monoclinic SrGaTaO5 (C2/c, no. 15), (110) facet, film 10.4 angstroms in thickness by r²SCAN → conduction band minimum below the vacuum level 1.85 eV
trigonal Pt8Ag (P-31m, no. 162), (0001) facet, film 20.4 angstroms in thickness by r2SCAN+SOC → γ_surf 1.59 J/m2
SrPb2O2Cl2 (C2/m), neutral Pb-on-Sr antisite, 28-atom cell by M06-SX → calculated maximum bandgap in the neighbourhood of the Fermi energy 3.345 eV, calculated HOMO-LUMO gap 3.345 eV
hexagonal LaScO3 (P-6m2, no. 187), (11-20) facet, film 17.8 angstroms in thickness by mBEEF (remark: doubtful: it includes the strain energy of another functional's geometry) → γ_surf 1.61 J/m2
monoclinic ZrTiS2Se2 (P2/m, no. 10), ultrathin sheet, layer count 2 by LDA → density of states within about 0.2 eV of the Fermi energy 0.123 states/eV per atom
monoclinic CsAg3Se2 (C2/m, no. 12), Cd on the Ag site (Cd_{Ag}) (next to 6 Ag and 3 Se), 1/18 substitution by PBEsol → calculated HOMO-LUMO gap 0.000 eV
CuMnZrS4 (Imma), neutral Cu-on-Zr antisite, 28-atom cell, from the pure elements by PBEsol → energy of formation 4.26 eV
2H-Ge, substitutional Be (Be_{Ge}), doped with 25% beryllium by MGGAC → calculated HOMO-LUMO gap 0.000 eV
tetragonal CsKS (P4/nmm, no. 129) by PBEsol → orientationally averaged effective hole mass (harmonic average) 1.620 m0, VRH shear modulus G 7.64 GPa, VRH Young's modulus 20.09 GPa, elastic modulus C11 30.40 GPa, elastic modulus C12 6.47 GPa
trigonal Nb3Co8Pt (P3m1, no. 156), Hf on the Nb site (Hf_{Nb}) (next to 12 Co, 1 Nb and 3 Pt), 1/9 substitution by r²SCAN (remark: not the ground state; doubtful) → substitution energy E_sub -0.79 eV
monoclinic MgAg3ZnGa (P21/m, no. 11), (100) facet, film 22.2 angstroms in thickness by r2SCAN+SOC (remark: doubtful: it includes the strain energy of another functional's geometry) → γ_surf 1.01 J/m2
tetragonal Ti6CoCu (I4/mmm, no. 139), (100) facet, film 6.3 angstroms in thickness by EAM (force field) → γ_surf 1.49 J/m2
orthorhombic Cs3KSc4Te8 (Imm2, no. 44) by PET-OMat-S (machine-learned potential) → transverse wave speed c_T in a polycrystalline solid 1.866 km s⁻¹, Debye temperature from elastic constants 187.3 K
hexagonal Zr4AlC2Sb (P-6m2, no. 187), neutral Al on the Zr site (Al_{Zr}) (site 2 of 2), calculated in a cell of 32 atoms by PBEsol → density of states within about 0.4 eV of the Fermi energy 0.428 states/eV per atom
rhombohedral PbSnSSe (R-3m, no. 166), (10-10) facet, film 6.0 angstroms in thickness by r²SCAN → ionization energy 4.97 eV
Cs2KI3 (P-3m1), (10-10) surface, 13.6 Å film by r2SCAN+D3(BJ)+SOC → γ_surf 0.27 J/m2
tetragonal Ru2CuAl3 (P4/nmm, no. 129), (100) facet, film 8.5 angstroms in thickness by HSE12s (remark: doubtful: it includes the strain energy of another functional's geometry) → γ_surf 2.03 J/m2
HfTiNi2Cu2Ga2 (P-4m2), neutral Ti vacancy, 32-atom cell, from the pure elements by r2SCAN+SOC (remark: doubtful: it includes the strain energy of another functional's geometry) → energy of formation 0.34 eV
hexagonal Zr4AsN2S (P-6m2, no. 187), (11-20) facet, film 6.8 angstroms in thickness by r²SCAN → density of states within about 0.2 eV of the Fermi energy 0.487 states/eV per atom
trigonal MnPbTeO6 (P312, no. 149), (11-20) facet, film 7.7 angstroms in thickness by r²SCAN (remark: not the ground state) → maximum site-projected spin moment 2.608 μB
orthorhombic AlSn4 (Ccce, no. 68), (001) facet, film 9.9 angstroms in thickness by LDA → calculated bandgap energy 0.00 eV
Co3PtNi3 (P63/m), (0001) surface, 10.2 Å film by r2SCAN+rVV10 → density of states within about 0.2 eV of the Fermi energy 0.988 states/eV per atom, DOS spin polarization near E_F -67.35 %, maximum site-projected spin moment 2.123 μB
hexagonal V2CS (P63/mmc, no. 194), Cr on the vanadium site (Cr_{V}), 1/16 substitution by PBEsol → lattice constant a 3.072 angstrom, cell parameter along the c axis 10.65 angstrom, average distance from the dopant site to its 3 nearest neighbors 1.990 angstrom, per-atom volume change ΔV/V_0 -0.232 %
monoclinic HfTe2Cl2 (C2/m, no. 12), (110) facet, film 10.7 angstroms in thickness by r²SCAN (remark: doubtful) → density of states within about 0.2 eV of the Fermi energy 0.290 states/eV per atom